triclinic C12H30O24Sm2 (P-1); r²SCAN+rVV10; in-plane electron mass: 5.9 m_0; electron DOS effective mass: 7.5 m_0; effective density of states in the conduction band at room temperature: 5.1e+20 cm⁻³; spacing of the two lowest CBs: 0.72 eV; hole effective mass: 15 m_0; in-plane hole effective mass: 11 m_0
orthorhombic C4H3N3O4Zn (Pca21); r²SCAN+rVV10; in-plane electron mass: 21 m_0; electron DOS effective mass: 15 m_0; effective density of states in the conduction band at room temperature: 1.4e+21 cm⁻³; spacing of the two lowest CBs: 0.00 eV; hole effective mass: 6.2 m_0; in-plane hole effective mass: 4.4 m_0
triclinic Dy2Te5O13 (P-1); r²SCAN+rVV10; in-plane electron mass: 1.5 m_0; electron DOS effective mass: 1.4 m_0; effective density of states in the conduction band at room temperature: 4e+19 cm⁻³; spacing of the two lowest CBs: 0.17 eV; hole effective mass: 2.5 m_0; in-plane hole effective mass: 3.1 m_0
monoclinic C14H12F2MgO6 (P21/c); r²SCAN+rVV10; in-plane electron mass: 6.7 m_0; electron DOS effective mass: 7.1 m_0; effective density of states in the conduction band at room temperature: 4.7e+20 cm⁻³; spacing of the two lowest CBs: 0.00 eV; hole effective mass: 37 m_0; in-plane hole effective mass: 26 m_0
triclinic KNbH2Cl8 (P-1); r²SCAN+rVV10; in-plane electron mass: 4.9 m_0; electron DOS effective mass: 8.5 m_0; effective density of states in the conduction band at room temperature: 6.2e+20 cm⁻³; spacing of the two lowest CBs: 0.01 eV; hole effective mass: 6.7 m_0; in-plane hole effective mass: 6.9 m_0
monoclinic Nb2Te6I (P21/c); r²SCAN+rVV10; in-plane electron mass: 1.2 m_0; electron DOS effective mass: 0.97 m_0; effective density of states in the conduction band at room temperature: 2.4e+19 cm⁻³; spacing of the two lowest CBs: 0.00 eV; hole effective mass: 1.6 m_0; in-plane hole effective mass: 1.2 m_0
triclinic BiRuO5 (P1); r²SCAN+rVV10; in-plane electron mass: 1.7 m_0; electron DOS effective mass: 5.5 m_0; effective density of states in the conduction band at room temperature: 3.2e+20 cm⁻³; spacing of the two lowest conduction bands in the spin channel of the CBM: 0.03 eV; hole effective mass: 5.6 m_0; in-plane hole effective mass: 3.7 m_0
monoclinic BiHgO2Cl (P21/m); r²SCAN+rVV10; in-plane electron mass: 1.6 m_0; electron DOS effective mass: 1.2 m_0; effective density of states in the conduction band at room temperature: 3.3e+19 cm⁻³; spacing of the two lowest CBs: 1.02 eV; hole effective mass: 3.5 m_0; in-plane hole effective mass: 2.8 m_0
monoclinic Rb2Tl2GeO4 (P21/m); r²SCAN+rVV10; in-plane electron mass: 0.59 m_0; electron DOS effective mass: 1.7 m_0; effective density of states in the conduction band at room temperature: 5.7e+19 cm⁻³; spacing of the two lowest CBs: 0.00 eV; hole effective mass: 2.0 m_0; in-plane hole effective mass: 2.4 m_0
orthorhombic Cr(NH3)F3 (Aem2); r²SCAN+U+rVV10; in-plane electron mass: 0.86 m_0; electron DOS effective mass: 3.6 m_0; effective density of states in the conduction band at room temperature: 1.7e+20 cm⁻³; spacing of the two lowest conduction bands in the spin channel of the CBM: 0.71 eV; hole effective mass: 9.4 m_0; in-plane hole effective mass: 14 m_0
LiSnBr3 (Cmc21); r²SCAN+rVV10; in-plane electron mass: 0.61 m_0; electron DOS effective mass: 2.4 m_0; effective density of states in the conduction band at room temperature: 9e+19 cm⁻³; spacing of the two lowest CBs: 0.01 eV; hole effective mass: 2.6 m_0; in-plane hole effective mass: 2.4 m_0
triclinic ZnV2O2F8 (P-1); r²SCAN+rVV10; in-plane electron mass: 11 m_0; electron DOS effective mass: 18 m_0; effective density of states in the conduction band at room temperature: 1.9e+21 cm⁻³; spacing of the two lowest CBs: 0.00 eV; hole effective mass: 5.9 m_0; in-plane hole effective mass: 4.7 m_0